Calculated properties

Zn3Mn9O16 [P-4m2, #115] / HSE06 / largest absolute integrated magnetization in any Mn atomic sphere 4.04 μB
SrB4Se7 [Pmn2_1, #31] / r2SCAN / shear modulus G 40.9 GPa / elastic modulus 98.5 GPa / transverse contraction ratio 0.20 / mass per unit volume 4.89 g/cm3 / bulk modulus under hydrostatic loading 55.2 GPa / universal elastic anisotropy (AU) 0.15
Y2Cu3Ga5 [P-4m2, #115] / r2SCAN / per-atom electron population of the occupied Ga(4p) states 2.5 / normalized first moment of the occupied Ga 4p projected density of states about EF -3.19 eV
Y2Pd2Ga3 [C2/m, #12] / r2SCAN / absorptive part of the interband relative permittivity at 3 eV 8.7 / absorptive part of the interband relative permittivity at 5 eV 7.5
Ce2Ni3Os [R-3m] / r2SCAN / per-atom electron population of the occupied Ce(5d) states 2.7 / normalized first moment of the occupied Ce 5d projected density of states about EF -2.85 eV / per-atom electron population of the occupied Ce(4f) states 1.1 / normalized first moment of the occupied Ce 4f projected density of states about EF -1.16 eV / per-atom electron population of the occupied Ni(3d) states 8.8 / normalized first moment of the occupied Ni 3d projected density of states about EF -2.13 eV
AcGaIO6 [P312, #149] / HSE06 / largest absolute integrated magnetization in any O atomic sphere 0.13 μB / largest absolute integrated magnetization in any I atomic sphere 0.11 μB
NiPdAs [P4/nmm, #129] / r2SCAN / resistivity × MFP, worst axis 10.8 ×10⁻¹⁶ Ω m²
K2Ca2SbP [P4mm, #99] / r2SCAN+rVV10 shifted to the HSE06 gap / ordinary-ray index of refraction at a wavelength of 589 nm 2.78 / nc(589 nm) 2.80
LaMnF5 [C2/c, #15] / r2SCAN+U / stiffness coefficient c11 166 GPa / stiffness coefficient c12 35.8 GPa / stiffness coefficient c13 62.2 GPa / stiffness coefficient c22 117 GPa / stiffness coefficient c23 62.0 GPa / stiffness coefficient c33 107 GPa
Y8GeSb3Te4 [R-3m, #166] / r2SCAN+rVV10 (remark: metallic, and in good metals electrons carry most of the heat) / B/G ratio 1.63 / longitudinal wave velocity 4.49 km s⁻¹ / shear-wave speed cs 2.61 km s⁻¹ / Debye-averaged speed of sound 2.90 km s⁻¹ / θD 281 K / minimum lattice thermal conductivity κ_min 0.57 W/mK
LaSi [Cmcm] / r2SCAN / K0 66 GPa
Ta2ZnC [P6_3/mmc, #194] / r2SCAN / per-atom electron population of the occupied Ta(5d) states 4.0 / normalized first moment of the occupied Ta 5d projected density of states about EF -3.26 eV / per-atom electron population of the occupied Zn(3d) states 9.9 / normalized first moment of the occupied Zn 3d projected density of states about EF -6.99 eV / per-atom electron population of the occupied C(2p) states 3.3 / normalized first moment of the occupied C 2p projected density of states about EF -5.16 eV
SrAu4Al4 [I4/m, #87] / r2SCAN / calculated band gap 0.00 eV
YAgSn2 [P4/mmm] / r2SCAN / stiffness coefficient c11 92.6 GPa / stiffness coefficient c12 65.0 GPa / stiffness coefficient c13 49.4 GPa / stiffness coefficient c33 119 GPa / stiffness coefficient c44 26.3 GPa / stiffness coefficient c66 33.2 GPa
LaYMn2Si4 [Pm, #6] / r2SCAN / formation energy from the elements -0.63 eV per atom
SrPtP2 [Cmcm, #63] / r2SCAN / Drude plasma energy ħΩ_p 2.21 eV / √⟨v_F²⟩ 4.24 ×10⁵ m/s / ρλ 48.0 ×10⁻¹⁶ Ω m² / minimum plasma frequency 1.75 eV / plasma frequency along the direction where it is highest 2.46 eV / ρλ along the most favorable axis 42.8 ×10⁻¹⁶ Ω m²
Ca7Cu3 [P6_3mc, #186] / r2SCAN / formation energy from the elements -0.03 eV per atom
Bi2O2BrCl [P4mm, #99] / r2SCAN+rVV10 / me* 0.37 m₀
Ba2Mg3Ag [R-3m, #166] / r2SCAN / Mg quadrupolar coupling constant CQ (absolute value) 2.30 MHz / highest Mg NQR frequency 0.649 MHz / principal EFG component Vzz at the Ag site -5.05 ×10²¹ V/m² / quadrupole asymmetry parameter for silver 0.00
Cd3(CO3)(SeO3)(OH)2 [Pnma, #62] / HSE06 / calculated band gap 4.87 eV
CsUV3O11 [P2_1/c, #14] / r2SCAN+rVV10 / VB1–VB2 splitting 0.00 eV
Ba2Rh2Cu [Immm, #71] / r2SCAN / Re εr at 633 nm wavelength 2.9 / imaginary part of the dielectric function at 633 nm 17
PbSiO3 [P2/c] / r2SCAN / energy above the ground-state hull 0.0 meV/atom / atomisation energy per atom 5.57 eV per atom / mass per unit volume 6.29 g/cm3 / formation enthalpy with spin-orbit coupling -2.309 eV per atom [observed: density = 6.49 g/cm³ (monoclinic, 293 K), formation enthalpy = -1146 kJ/mol, or -2.375 eV/atom (monoclinic)]
Ta2NbMoB4 [Amm2, #38] / r2SCAN / absorption cross section per particle volume (C_abs/V) for a small sphere immersed in water, 400 to 700 nm 15 μm²/μm³ / absorption cross section per particle volume (C_abs/V) for a small sphere immersed in water, 700 to 1350 nm 4.7 μm²/μm³